Calculated properties

crystal	symmetry	method	energy required to release solid S [eV/atom]	relative mass loss Δm/m0 for the first S removal step [%]
TlLuS2	P6_3/mmc	r2SCAN+rVV10	1.85	3.6
RbLu2AsS2	P-3m1	r2SCAN	4.15	5.6